Al diffusing by the vacancy mechanism in N3 Nb4 (space group No. 139) (Nb-site substitutional–vacancy pair, vacancy also on the Nb site) was studied in r²SCAN, where its Bader charge of Al (at the transition state) equals 2.29 e, its magnetic moment of Al (at the transition state) equals 0.0 μB, its relaxation volume (at the transition state) equals -5.9 Å³ and its shortest Al-N distance (at the transition state) equals 2.01 Å. Within transition-state theory on optB88-vdW//r2SCAN+rVV10, MoO2Cl2 adsorbed on a full inhibitor layer of methanethiol (bound by MeSH + OH* → CH3S* + H2O; 4.5 per nm²) on amorphous Al2O3 surface with an OH density of 7.2 nm⁻² (A = 1.11 nm², P = 10 Pa) (remark: not checked against measurements; one patch of a glass that a learned potential made; the slab has a lower form; with estimated vibrations) is found to have a log10 of the equilibrium fractional coverage by the intact molecule, ignoring reactions (400 °C) of -5.6. A C atom (in C3H11HfO3Si; bonded to 3 H and Si; one of 3 alike) of the adsorbed product of the step Hf-O-H* + SiMe3(NMe2) → Hf-O-SiMe3* + HNMe2 (earlier: HfCl4 binds at O-H and loses Cl as HCl, then H2O replaces the grafted group's Cl with OH, releasing HCl (three times)) on α-cristobalite SiO2(101) surface with 4.9 single silanol groups per nm² (0.61 nm⁻² coverage) was studied in HSE06 ΔSCF on r2SCAN+rVV10 geometries (remark: its lab check passed, but had no case like this; the product may have lower forms), where its core-level C 1s binding energy (from the vacuum level of the adsorbate-free surface, calibrated to one measured line) equals 289.70 eV. the gas-phase dissociative ionization e⁻ + AsEt → As + C2H5⁺ + 2 e⁻ was studied in B2GP-PLYP-D3(BJ)//ωB97X-D3(BJ) (remark: not checked against measurements), where its thermochemical threshold energy at 0 K equals 10.29 eV.